## AlGaN₂ (P4/mmm), (110) facet, 10.3 Å film
LDA results
remark: doubtful: it includes the strain energy of another functional's geometry
surface energy: 1.55 J/m²